| Crystal | Space group | Method | Result |
|---|---|---|---|
| orthorhombic rubidium lead bromide | Pnma | r²SCAN+rVV10 | shortest Pb–Br distance 2.86 Å; shortest Rb–Br distance 3.52 Å |
| CaSnV2O8 | C2/m | HSE06 | computed smallest direct band-gap energy Eg,dir 5.07 eV; computed energy gap including spin-orbit interaction 4.66 eV; computed direct band gap with SOC 5.07 eV |
| PbV6O11 | C2/m | HSE06 | computed smallest direct band-gap energy Eg,dir 1.25 eV |
| monoclinic K6Br5Cl | C2/m | r²SCAN+rVV10 | computed electronic band gap 5.12 eV |
| orthorhombic SrMg14NiO16 | Pmmm | r²SCAN+U | electron mass parallel to the a-axis 21 m0 |
| Na2GeSiS4 | Pmn21 | r2SCAN | V/N 23.8 Å3/atom |
| monoclinic La8Co3Ag2 | P2/m | r2SCAN | silver electric field gradient (Vzz) 6.01 ×10²¹ V/m²; asymmetry parameter of the electric field gradient at Ag 0.40 |
| monoclinic ordered W0.5Mo0.5Ni | Pm | r2SCAN | plasma energy 5.39 eV; root mean square (RMS) electron velocity on the Fermi surface 4.05 ×10⁵ m/s; interconnect figure of merit ρλ 7.84 ×10⁻¹⁶ Ω m²; smallest principal plasma frequency 3.78 eV; maximum Drude plasma frequency 7.03 eV; product of resistivity and electron mean free path along the most favourable axis 5.47 ×10⁻¹⁶ Ω m² |
| monoclinic BaCm2F8 | C2/m | r2SCAN | barium electric field gradient (Vzz) 5.39 ×10²¹ V/m²; asymmetry parameter of the electric field gradient at Ba 0.26; magnitude of CQ(Ba) 30.8 MHz; highest ν_NQR(Ba) 15.6 MHz |
| tetragonal Ca2AuAl7 | P-4m2 | r2SCAN | reflectivity at 450 nm 66 %; reflectivity at 550 nm 62 %; reflectivity at 633 nm 59 %; reflectivity at 650 nm 58 % |
| ZnBeSe2 | R3m | r²SCAN with spin–orbit coupling | r2SCAN Eg w/ SOC 2.77 eV |
| NiCrAsO6 | P42nm | r²SCAN+U | E_form -1.47 eV atom⁻¹ |
| La2Cu3InGe4 | P-4m2 | r2SCAN | per-atom electron population of the occupied La(5d) states 2.2; centre of gravity of the occupied La 5d states with respect to the Fermi energy -3.03 eV; per-atom electron population of the occupied La(4f) states 0.2; centre of gravity of the occupied La 4f states with respect to the Fermi energy -1.88 eV; per-atom electron population of the occupied Cu(3d) states 9.7; centre of gravity of the occupied Cu 3d states with respect to the Fermi energy -3.59 eV |
| orthorhombic EuMgF4 | Cmcm | r2SCAN | average Bader charge of Eu 1.72 e; average Bader charge of Mg 1.79 e; average Bader charge of F -0.88 e |
| orthorhombic Ni3Cu3Ga2 | Pmmm | r2SCAN | V/N 11.5 Å3/atom |
| Ba5SnGe2 | I4/mcm | r2SCAN | lightness (L*) 72; a* (CIELAB colour) -3; CIELAB b* 7; colour coordinate C* (CIELAB) 7 |
| orthorhombic CsKLiBr3 | Cmcm | r²SCAN with spin–orbit coupling | SOC-induced valence-band spin splitting 0.00 meV; valence-band spin-splitting coefficient α 0.00 eV Å; SOC-induced conduction-band spin splitting 0.00 meV; spin-splitting parameter α of the conduction band 0.00 eV Å |
| trigonal NaZnGaF6 | P-31c | r²SCAN shifted to the HSE06 gap | n∞ 1.41; electronic part of the relative permittivity (εel) 1.99; index of refraction n for 589 nm light 1.42; static electronic birefringence 0.021; optical anisotropy Δn (589 nm) 0.022; Abbe coefficient 100 |
| A15 V3Ge | - | r2SCAN | plasma energy 3.52 eV; root mean square (RMS) electron velocity on the Fermi surface 2.22 ×10⁵ m/s; interconnect figure of merit ρλ 9.51 ×10⁻¹⁶ Ω m²; current spin polarization -17 % |
| triclinic CuPtF6 | P-1 | HSE06 | computed smallest direct band-gap energy Eg,dir 3.54 eV; computed energy gap including spin-orbit interaction 3.52 eV |
| monoclinic Zr6C3O2 | C2/m | r2SCAN | elastic constant C46 0.0 GPa |
| tetragonal CsHgBr2 | I-42m | r²SCAN+rVV10 | basal-plane hole effective mass 0.63 m0; c-axis hole effective mass 0.20 m0 |
| orthorhombic Y2MnN3 | Immm | r²SCAN shifted to the HSE06 gap | computed onset–gap separation (E_onset − E_gap) 0.20 eV; energy at which direct absorption first reaches 10 per micrometre 1.50 eV; direct-transition absorption coefficient α(589 nm) 17 per μm; ideal solar cell efficiency for a 0.5 μm thick absorber with direct absorption only 26.7 % |
| rhombohedral La2MgNi16 | R3m | r2SCAN | modulus of rigidity 69.0 GPa; elastic modulus 180 GPa; transverse contraction ratio 0.30; density ρ 8.36 g/cc; hydrostatic bulk modulus 150 GPa; universal elastic anisotropy (AU) 0.15 |